DFT results

## TaRhSi (Pnma, No. 62), mobile holes (h⁺)
HSE06+SOC results
(S²σ/τ)_max at T = 300 K: 0.57 ×10¹⁰ W/(m K² s)
(S²σ/τ)_max at T = 600 K: 0.97 ×10¹⁰ W/(m K² s)
(S²σ/τ)_max at T = 900 K: 1.0 ×10¹⁰ W/(m K² s)

## TlErSe2 (R-3m)
r²SCAN+rVV10 results
Tl c-axis RMS displacement at 298 K: 0.150 Å
√⟨u_⊥c²⟩ of Tl at 298 K: 0.147 Å
Er c-axis RMS displacement at 298 K: 0.102 Å
√⟨u_⊥c²⟩ of Er at 298 K: 0.087 Å
Se c-axis RMS displacement at 298 K: 0.098 Å
√⟨u_⊥c²⟩ of Se at 298 K: 0.095 Å